ordered Hf0.25Ti0.75Zn (space group I4/mmm, No. 139); SevenNet-l3i5 (machine-learned potential) (remark: doubtful: it relaxed to a cell whose proportions differ from the given one's by over 8%); atomic volume: 16 Å3/atom
Ag2GeSeTe (space group P2_1/m, No. 11); HSE06 hybrid DFT; calculated bandgap energy: 0.3 eV
TaZrCrRu (space group P4mm, No. 99); r2SCAN meta-GGA; average DOS within approximately ±0.2 eV of the Fermi level: 0.530 states/eV per atom; average Fermi velocity: 4.442 10⁵ m/s; spin polarization around the Fermi energy: -57.13 %; maximum site-projected spin moment: 1.313 μB
Li3ScAs2 (space group P-3m1, No. 164); r2SCAN meta-GGA (remark: doubtful: the gap is so narrow that the bands may be crossed or inverted); calculated min. direct gap: 0.912 eV
KInSiGeO6 (space group C2, No. 5); r2SCAN+D3(BJ); electron effective mass m*: 0.39 m₀
Sr2AlVO6 (space group Fm-3m, No. 225); GGA-PBEsol; atomic volume: 11 Å3/atom
GeSSe (space group Pmn2_1, No. 31); rev-vdW-DF2; bulk elastic modulus: 38 GPa
PdIn2 (space group Fm-3m, No. 225); GGA-PBEsol; atomic volume: 21 Å3/atom
Rb2Al2SiGe (space group Amm2); WC; calculated bandgap energy: 0.2 eV
ordered Cd0.6Zn0.4S0.8Se0.2 (space group R3m, No. 160); WC; calculated min. direct gap: 0.589 eV
Sc3HfSb2C2 (space group P3m1, No. 156); SevenNet-l3i5 (machine-learned potential); lowest zone-center optical phonon frequency (negative if imaginary): 56.08 1/cm
AlNbO4 (space group F-43m, No. 216); BLYP; calculated bandgap energy: 4.8 eV